{"formula": "CsHgInBr6", "sg": "P312", "xc": "MS-B86bl", "remark": "doubtful", "hole effective mass mh* harmonically averaged over directions [m_e]": 4.921}
{"formula": "L12 CrPt3", "sg": "Pm-3m", "case": "-0.75% biaxial strain parallel to (001)", "xc": "WC", "remark": "doubtful", "average band velocity magnitude at EF [10⁵ m/s]": 2.910}